Simulation summary

Crystal & Space group & System & Functional & Remark & Result \\
\hline
orthorhombic zinc silicon nitride & Pna21, #33 & Sn replacing Si, 1 in every 8 substituted & r2SCAN+rVV10 & - & substitution energy 4.18 eV \\
AgCd2GaS4 & Pmn21 & Ni substituting for Ga, 1 in 4 & optB88-vdW & - & net μ_spin per cell 3 μB; maximum local spin moment 1.399 μB \\
Al4La3LuO12 & Im-3m, #229 & - & r2SCAN+rVV10 & doubtful: it includes the strain energy of another functional's geometry & energy of mixing ΔE_mix (reference states: LaAlO3 and LuAlO3, both in space group Pm-3m) 6.047 meV per atom \\
C7Sn & P-43m, #215 & - & MACE-MPA-0 (machine-learned potential) & - & bulk elastic modulus 215 GPa \\
B4HfNb2 & Immm, #71 & Ga replacing B (9-fold site), 1 in every 20 substituted & r2SCAN meta-GGA & - & density of states N(E) averaged over approximately E_F ± 0.4 eV 0.177 states/eV per atom \\
Ge2Pd2Pt & Cmc21, #36 & (010)-oriented surface, 13.6 Å thick film & vdW-DF-cx & - & E_vac − E_F 4.48 eV \\
L12 AgPd3 & - & (111)-oriented surface, 9.0 Å thick film & r2SCAN meta-GGA & - & avg. NN distance r_NN 2.772 Å; film thickness (nucleus to nucleus) 7.014 Å; min. internuclear distance 2.766 Å \\
ordered Cd0.8Zn0.2S0.8Se0.2 & R3m, #160 & - & r2SCAN+D4 & - & average volume per atom 24.6 Å³/atom \\